clean (2 × 1) Si(001) surface, band of the bend of SiH bonded to three Si (2 modes per cell) at the reacting site after the step SnH4(g) → SnH3* + H* (at the two atoms of one dimer (bare Si and bare Si)), supercell cross-section 2.4 nm² by r2SCAN+rVV10 (remark: the product may have lower forms) -> intensity-weighted centroid of the harmonic frequencies 617 cm^-1, harmonic band position after H → D exchange 463 cm^-1